[r2SCAN] Sr2Mg6Zn [C2/m]: avg. Bader vol. (Sr) = 23.6 Å³, avg. Bader vol. (Mg) = 25.8 Å³, avg. Bader vol. (Zn) = 46.7 Å³
[r2SCAN] intermetallic Ho₆Ni₂Sn [Immm, orthorhombic]: avg. Bader vol. (Ho) = 22.1 Å³, avg. Bader vol. (Ni) = 24.5 Å³, avg. Bader vol. (Sn) = 41.0 Å³
[r2SCAN] La₂SbO₂ [I4/mmm, tetragonal]: avg. Bader vol. (La) = 20.9 Å³, avg. Bader vol. (Sb) = 46.3 Å³, avg. Bader vol. (O) = 13.7 Å³
[r²SCAN+rVV10] Cs₂PaNpS₄ (cesium protactinium neptunium sulfide) [P2/m, monoclinic]: avg. Bader vol. (Cs) = 35.3 Å³, avg. Bader vol. (Pa) = 21.3 Å³, avg. Bader vol. (Np) = 21.7 Å³, avg. Bader vol. (S) = 30.4 Å³
[r2SCAN] Sc6Pt13In4 [Im-3m]: avg. Bader vol. (Sc) = 11.5 Å³, avg. Bader vol. (Pt) = 21.6 Å³, avg. Bader vol. (In) = 18.2 Å³
[r²SCAN+rVV10] K₂MgI₂Br₂ [C2/m, monoclinic]: avg. Bader vol. (K) = 22.2 Å³, avg. Bader vol. (Mg) = 6.5 Å³, avg. Bader vol. (I) = 51.7 Å³, avg. Bader vol. (Br) = 42.3 Å³
[r2SCAN] Rb₃LiZn₂F₈ (rubidium lithium zinc fluoride) [P3̄m1, trigonal]: avg. Bader vol. (Rb) = 24.3 Å³, avg. Bader vol. (Li) = 3.2 Å³, avg. Bader vol. (Zn) = 11.1 Å³, avg. Bader vol. (F) = 16.1 Å³
[r2SCAN] Mo₃CrGa₂C₂ (molybdenum chromium gallium carbide) [P3m1, trigonal]: avg. Bader vol. (Mo) = 13.8 Å³, avg. Bader vol. (Cr) = 9.9 Å³, avg. Bader vol. (Ga) = 16.6 Å³, avg. Bader vol. (C) = 9.4 Å³
[r²SCAN+U] CaCu₃Fe₂Sb₂O₁₂ [Pn3̄, cubic]: avg. Bader vol. (Ca) = 11.2 Å³, avg. Bader vol. (Cu) = 9.8 Å³, avg. Bader vol. (Fe) = 7.4 Å³, avg. Bader vol. (Sb) = 8.7 Å³, avg. Bader vol. (O) = 11.6 Å³
[r2SCAN] Mg₂AuGe (magnesium gold germanide) [P4/mmm, tetragonal]: avg. Bader vol. (Mg) = 6.0 Å³, avg. Bader vol. (Au) = 30.6 Å³, avg. Bader vol. (Ge) = 30.3 Å³
[r2SCAN] intermetallic Ca₄AuGa [C2/c, monoclinic]: avg. Bader vol. (Ca) = 19.5 Å³, avg. Bader vol. (Au) = 59.1 Å³, avg. Bader vol. (Ga) = 48.4 Å³
[r2SCAN] intermetallic Pd₅Ga [C2/m, monoclinic]: avg. Bader vol. (Pd) = 15.4 Å³, avg. Bader vol. (Ga) = 11.5 Å³
[r2SCAN] Ca₅Ga₂Si (calcium gallium silicide) [I4/mcm, tetragonal]: avg. Bader vol. (Ca) = 17.1 Å³, avg. Bader vol. (Ga) = 40.2 Å³, avg. Bader vol. (Si) = 58.9 Å³
[r2SCAN] intermetallic Sc₂Ga₃ [Fdd2, orthorhombic]: avg. Bader vol. (Sc) = 12.3 Å³, avg. Bader vol. (Ga) = 22.3 Å³
[r²SCAN+rVV10] TlCuZrTe₃ (thallium copper zirconium telluride) [P2₁/m, monoclinic]: avg. Bader vol. (Tl) = 31.0 Å³, avg. Bader vol. (Cu) = 15.3 Å³, avg. Bader vol. (Zr) = 14.9 Å³, avg. Bader vol. (Te) = 37.5 Å³
[r2SCAN] Ag₂Au₆Sb (silver gold antimonide) [Cmmm, orthorhombic]: avg. Bader vol. (Ag) = 16.6 Å³, avg. Bader vol. (Au) = 19.5 Å³, avg. Bader vol. (Sb) = 19.1 Å³